Simulation summary

LAK on r2SCAN geometries run on amorphous InGaZnO_x (In/Ga/Zn molar ratio 1/4/1), Ga atom (bonded to 4 O; 2.86 Å from the defect) at interstitial H (charge +1; as a hydroxyl; nearest metals Ga at 2.4 Å, Ga at 2.6 Å, In at 2.6 Å, Ga at 2.8 Å and Ga at 2.9 Å) (remark: such values missed their lab check; a learned potential made the glass; includes a lasting rearrangement of the glass) finished: quadrupole coupling C_Q of ⁷¹Ga = 25.4 MHz
HSE06 on r2SCAN geometries run on amorphous Ga-Zn mixed oxide with a molar Ga-to-Zn ratio of 5:1, Ga atom (bonded to 4 O; 3.96 Å from the defect) at an O vacancy (charge 0; the missing O was bonded to 3 Ga; nearest metals Ga at 1.4 Å, Ga at 1.5 Å, Ga at 2.1 Å, Ga at 3.2 Å and Ga at 3.3 Å) (remark: such values missed their lab check; a learned potential made the glass) finished: quadrupole coupling C_Q of ⁷¹Ga = -9.4 MHz
LAK on r2SCAN geometries run on amorphous InGaZnO4 of low density (5.24 g/cm³), Ga atom (bonded to 4 O at 1.82 to 1.89 Å) (the higher in coupling of 2 such), defect-free, quenched sample 4 (remark: such values missed their lab check; a learned potential made the glass) finished: quadrupole coupling C_Q of ⁷¹Ga = 14.0 MHz
LAK on r2SCAN geometries run on amorphous In-Ga mixed oxide with a molar In-to-Ga ratio of 1:2, Ga atom (bonded to 5 O; 3.11 Å from the defect) at interstitial H (charge -1; as H on metal; nearest metals Ga at 1.5 Å, In at 3.0 Å, In at 3.0 Å, Ga at 3.1 Å and Ga at 3.2 Å) (remark: such values missed their lab check; a learned potential made the glass; usually not the lowest form at this charge) finished: quadrupole coupling C_Q of ⁷¹Ga = 17.8 MHz
LAK on r2SCAN geometries run on amorphous In-Ga-Zn oxide (In:Ga:Zn = 1:3:2), Ga atom (bonded to 4 O at 1.80 to 1.85 Å), defect-free, quenched sample 2 (remark: such values missed their lab check; a learned potential made the glass) finished: quadrupole coupling C_Q of ⁷¹Ga = -13.3 MHz
r2SCAN run on amorphous Ga-Zn oxide (Ga:Zn = 1:1), Ga atom (bonded to 4 O; 3.08 Å from the defect) at interstitial H (charge +1; as a hydroxyl; nearest metals Ga at 2.4 Å, Ga at 2.6 Å, Zn at 2.6 Å, Zn at 2.6 Å and Zn at 2.6 Å) (remark: such values missed their lab check; a learned potential made the glass; includes a lasting rearrangement of the glass) finished: quadrupole coupling C_Q of ⁷¹Ga = 9.9 MHz, field-gradient asymmetry η = 0.69
LAK on r2SCAN geometries run on amorphous InGaZnO_x (In/Ga/Zn molar ratio 2/1/1), Ga atom (bonded to 4 O; 3.20 Å from the defect) at interstitial H (charge -1; as H on metal; nearest metals In at 1.8 Å, Ga at 2.6 Å, Zn at 2.7 Å, Zn at 2.7 Å and In at 2.7 Å) (remark: such values missed their lab check; a learned potential made the glass; usually not the lowest form at this charge; includes a lasting rearrangement of the glass; the sign means little, as η is near 1) finished: quadrupole coupling C_Q of ⁷¹Ga = 15.8 MHz
HSE06 on r2SCAN geometries run on amorphous form of Ga2O3, Ga atom (bonded to 6 O; 3.98 Å from the defect) at interstitial H (charge -1; as H on metal; nearest metals Ga at 1.6 Å, Ga at 1.7 Å, Ga at 2.5 Å, Ga at 2.6 Å and Ga at 3.2 Å) (remark: such values missed their lab check; a learned potential made the glass; usually not the lowest form at this charge; the sign means little, as η is near 1) finished: quadrupole coupling C_Q of ⁷¹Ga = -10.1 MHz